First-principles data

tetragonal BaPtSi3 in I4mm
functional: DFT-PBEsol
resistivity times mean free path, ρλ (along c): 21.84 10⁻¹⁶ Ω m²

TiVGe in P4/nmm
functional: DFT-r2SCAN
resistivity times mean free path, ρλ (along c): 20.39 10⁻¹⁶ Ω m²

Ca3Cd2Al in P4/mmm, on the lattice of Ca3Mg2Al
functional: DFT-r2SCAN
resistivity times mean free path, ρλ (along c): 13.09 10⁻¹⁶ Ω m²

rhombohedral In in R-3m
functional: DFT-PBEsol
resistivity times mean free path, ρλ (along c): 6.759 10⁻¹⁶ Ω m²

W5Mo in P-3m1, on the lattice of Ta5Mo
functional: DFT-r2SCAN
resistivity times mean free path, ρλ (along c): 9.666 10⁻¹⁶ Ω m²

tetragonal Ta2Au in I4/mcm, in the unit cell of Zr2Au
functional: DFT-r2SCAN
resistivity times mean free path, ρλ (along c): 9.942 10⁻¹⁶ Ω m²

LuNi2B2C in I4/mmm, +0.5% uniaxial strain along [001]
functional: DFT-r2SCAN
resistivity times mean free path, ρλ (along c): 9.367 10⁻¹⁶ Ω m²
energy relative to the unstrained cell: 0.196 meV/atom
uniaxial stress, positive in tension: 1.386 GPa

tetragonal SrAg2Zn2 in I4/mmm
functional: DFT-PBEsol
resistivity times mean free path, ρλ (along c): 12.51 10⁻¹⁶ Ω m²

hexagonal YAgSi in P6_3mc
functional: DFT-r2SCAN
resistivity times mean free path, ρλ (along c): 179.2 10⁻¹⁶ Ω m²

Zn2LaInSi in I4mm, on the lattice of Mg2LaInSi
functional: DFT-PBEsol
resistivity times mean free path, ρλ (along c): 12.87 10⁻¹⁶ Ω m²

tetragonal SrCuZnGa2 in I-4m2
functional: DFT-PBEsol
resistivity times mean free path, ρλ (along c): 11.56 10⁻¹⁶ Ω m²

Mo3Rh2Pt in P3m1
functional: DFT-PBEsol
resistivity times mean free path, ρλ (along c): 15.14 10⁻¹⁶ Ω m²

La2InCuSi2 in P-6m2
functional: DFT-PBEsol
remark: doubtful: two programs disagree under PBEsol
resistivity times mean free path, ρλ (along c): 50.26 10⁻¹⁶ Ω m²

tetragonal SrCuGa in P4/nmm, in the unit cell of SrRhGa
functional: DFT-r2SCAN
resistivity times mean free path, ρλ (along c): 38.99 10⁻¹⁶ Ω m²

tetragonal Zr2PtAu in P4/mmm
functional: DFT-PBEsol
resistivity times mean free path, ρλ (along c): 7.346 10⁻¹⁶ Ω m²

Sc2ZrGaO in P4/mmm
functional: DFT-r2SCAN
resistivity times mean free path, ρλ (along c): 15.69 10⁻¹⁶ Ω m²

tetragonal CaAgIn in I4/mmm
functional: DFT-r2SCAN
resistivity times mean free path, ρλ (along c): 132.2 10⁻¹⁶ Ω m²

tetragonal YGa2Ge2 in I4/mmm
functional: DFT-r2SCAN
resistivity times mean free path, ρλ (along c): 40.15 10⁻¹⁶ Ω m²

hexagonal LaCd3Al2 in P6/mmm
functional: DFT-r2SCAN
resistivity times mean free path, ρλ (along c): 14.36 10⁻¹⁶ Ω m²

rhombohedral Ba2RhCu2 in R-3m
functional: DFT-r2SCAN
resistivity times mean free path, ρλ (along c): 18.93 10⁻¹⁶ Ω m²

BaCaPtGa in R3m
functional: DFT-r2SCAN
resistivity times mean free path, ρλ (along c): 28.08 10⁻¹⁶ Ω m²

hexagonal MoSiB4 in P6/mmm, in the unit cell of MoAlB4
functional: DFT-PBEsol
resistivity times mean free path, ρλ (along c): 9.046 10⁻¹⁶ Ω m²

tetragonal Ag2ZnSn in I-4m2
functional: DFT-r2SCAN
remark: doubtful
resistivity times mean free path, ρλ (along c): 9.504 10⁻¹⁶ Ω m²

CaAuCuGe2 in I-4m2
functional: DFT-r2SCAN
resistivity times mean free path, ρλ (along c): 10.49 10⁻¹⁶ Ω m²

LaPtCu4 in P-6m2, on the lattice of SrPtCu4
functional: DFT-PBEsol
resistivity times mean free path, ρλ (along c): 9.949 10⁻¹⁶ Ω m²

tetragonal NbTi2InB in P4/mmm, in the unit cell of HfTi2InB
functional: DFT-PBEsol
resistivity times mean free path, ρλ (along c): 11.12 10⁻¹⁶ Ω m²

BaAgZnGa2 in I-4m2
functional: DFT-r2SCAN
resistivity times mean free path, ρλ (along c): 15.46 10⁻¹⁶ Ω m²

tetragonal Ca3Ag2Ga in P4/mmm
functional: DFT-PBEsol
resistivity times mean free path, ρλ (along c): 17.83 10⁻¹⁶ Ω m²

tetragonal Hf2PdPt3 in P4mm, in the unit cell of Hf2PdAu3
functional: DFT-PBEsol
resistivity times mean free path, ρλ (along c): 18.51 10⁻¹⁶ Ω m²

tetragonal Y3Cu2Ag in P4/mmm, in the unit cell of Y3Au2Ag
functional: DFT-PBEsol
resistivity times mean free path, ρλ (along c): 16.26 10⁻¹⁶ Ω m²

CaY2SnC in P4/mmm
functional: DFT-r2SCAN
resistivity times mean free path, ρλ (along c): 91.50 10⁻¹⁶ Ω m²

trigonal ordered Zr0.5Ti0.5 in P-3m1, 2:2 superlattice
functional: DFT-PBEsol
resistivity times mean free path, ρλ (along c): 20.55 10⁻¹⁶ Ω m²